When LiMgBN₂ (I-4m2) is calculated with hybrid DFT (HSE06), the computed minimum direct band gap is 4.628 eV.
When VNi₆Bi (P4/mmm) (under biaxial strain of -3% in the (001) plane, other dimensions fixed) is calculated with DFT-LDA (remark: doubtful: the average over energy may be far from the value at the Fermi level itself, and can even change the other way), the electronic DOS in a window of about ±0.2 eV centered on the Fermi energy is 0.757 states/eV per atom.
When FrRbAg₂Te₂ (P-3m1) (1.5 GPa) is calculated with HISS, the V/N is 34.8 Å³/atom.
When CaAg₂GeS₄ (I222) (uniaxial ε_[100] = +1.5%, ε⊥ = 0) is calculated with GW (G₀W₀@HSE06), the computed minimum direct band gap is 2.352 eV.
We ran hybrid DFT (HSE06) on LaPdBi (F-43m) and found that its computed minimum direct band gap is 0.873 eV.
When Ti₃Ir₂Pd (P4/mmm) is calculated with hybrid DFT (HSE06), the electronic DOS in a window of about ±0.2 eV centered on the Fermi energy is 0.757 states/eV per atom.
We ran DFT (PBEsol) on Zn5Se2Te3 (R3m) and found that its computed minimum direct band gap is 0.555 eV.
When Cu4Zn2SiGeSe5S3 (P1) is calculated with DFT-LDA (remark: doubtful: it includes the strain energy of another functional's geometry), the ΔE_mix vs. P1 Cu₄Zn₂Si₂Se₅S₃ and P1 Cu₄Zn₂Ge₂Se₅S₃ is -0.488 meV atom⁻¹.
When calcium magnesium silicide (F-43m) is calculated with PET-MAD-S 1.6+D3(BJ) (machine-learned potential), the lowest zone-center optical phonon frequency (negative if imaginary) is 233.5 cm⁻¹, the orientation-averaged phonon thermal conductivity at 300 K is 6.622 W m⁻¹ K⁻¹ and the mean phonon thermal conductivity κph at 300 K, excluding phonon-isotope scattering is 6.752 W m⁻¹ K⁻¹.
When AlGa₃O₄F₄ (P-6m2) is calculated with DFT (r2SCAN), the V/N is 11.3 Å³/atom.
When MgSc2Cd (Fm-3m) is calculated with DFT (PBEsol), the electrical resistivity at 300 K is 41.0 micro-ohm cm.
We ran DFT (PBEsol) on GaB₂P₃ (Imm2) and found that its density ρ is 3.648 g/cm3, its mean distance to the closest neighbouring atom is 2.026 angstrom, its lattice parameter a is 3.370 angstrom, its unit cell dimension b is 10.20 angstrom, its c is 4.880 angstrom and its average nearest-neighbor distance at the 4-coordinate B site is 1.997 angstrom.
We ran PBEsol+D3 on Al3As2Sb (P3m1) (+2% biaxial strain in the (0001) plane, other dimensions held) and found that its E_strained − E_unstrained is 9.843 meV atom⁻¹ and its mean in-plane stress σ∥ (positive = tensile) is 2.946 GPa.
We ran hybrid DFT (HSE06) on Hf₃ZrGe₄Sb₄ (I4mm) (2 GPa) and found that its computed band gap Eg is 0.00 eV.
We ran DFT (r2SCAN) on MgY₂Ag (P4mm) (remark: doubtful) and found that its electrical resistivity at 300 K is 154.5 micro-ohm cm.
When Sc2InAlN4 (R-3m) is calculated with DFT (r2SCAN), the lattice parameter a is 3.155 angstrom, the c is 30.56 angstrom, the density ρ is 5.442 g/cm3, the mean distance to the closest neighbouring atom is 2.200 angstrom, the minimum distance from N to its nearest neighbors is 2.139 angstrom and the first-shell N bond distance (max.) is 2.291 angstrom.
When Ba5Bi2OTe (P4/mmm) is calculated with DFT (PBEsol), the computed minimum direct band gap is 0.371 eV.
When lead diselenide (I4/mcm) (-1.5% uniaxial strain parallel to [100]) is calculated with GFN1-xTB (tight binding), the lowest zone-center optical phonon frequency (negative if imaginary) is 28.70 cm⁻¹.
When Hg₄ZnSe₄Te (Imm2) is calculated with Stillinger-Weber (force field), the V/N is 28.1 Å³/atom.
We ran DFT (PBEsol) on LaGaOSe2 (Pca21) and found that its V/N is 21.2 Å³/atom.
When indium(III) chloride (R-3) (3 GPa) is calculated with r²SCAN+D3(BJ) (remark: without LO-TO splitting), the highest Γ-point phonon frequency is 307 cm⁻¹.
When Rb₂CdGeSe₄ (I-42m) is calculated with PET-OMat-S (machine-learned potential), the heat of formation is -0.80 eV per atom.
When PbFCl-type yttrium sulfide fluoride is calculated with DFT (PBEsol) (remark: doubtful), the static εr is 15.8.
We ran hybrid DFT (HSE06) on Cu₂CdSiSeTe₃ (Cm) (-3% uniaxial strain parallel to [100]) and found that its lattice parameter a is 8.291 angstrom, its unit cell dimension b is 8.609 angstrom, its c is 7.197 angstrom, its density ρ is 5.714 g/cm3, its mean distance to the closest neighbouring atom is 2.472 angstrom and its minimum distance from Se to its nearest neighbors is 2.313 angstrom.
When RbScTe₂ (R-3m) (-0.5% uniaxial strain parallel to [1-100]) is calculated with DFT-LDA, the V/N is 31.4 Å³/atom.
We ran r²SCAN+D3(BJ)-ATM on AlGaP2O8 (C2) and found that its ω_max(Γ) of the simulation cell is 1202 cm⁻¹ and its ΔE_mix vs. C2221 GaPO₄ and C2221 AlPO₄ is 0.056 meV atom⁻¹.
We ran vdW-DF3-opt2 on calcium thioaluminate (R-3m) and found that its average electron effective mass is 0.27 m0.
We ran TM on FeCo₅Al₃Si₃ (Imm2) (remark: doubtful: it includes the strain energy of another functional's geometry) and found that its ΔE_mix vs. Fm-3m Co₂AlSi and Fm-3m Fe₂AlSi is -1.694 meV atom⁻¹.
When SrCa₂Se₃ (P-3m1) is calculated with DFT-LDA, the average electron effective mass is 0.36 m0.
We ran PET-OMAD-S (machine-learned potential) on CuSi₂P₃ (Imm2) and found that its bulk modulus B0 is 101 GPa.
When MoNi (Pmma) is calculated with HSEsol, the electronic DOS in a window of about ±0.2 eV centered on the Fermi energy is 0.610 states/eV per atom and the Fermi velocity averaged over the Fermi surface is 4.239 10⁵ m/s.
We ran AM05 on Ir₃Pb₂Al (P4/mmm) and found that its electronic DOS in a window of about ±0.2 eV centered on the Fermi energy is 0.455 states/eV per atom.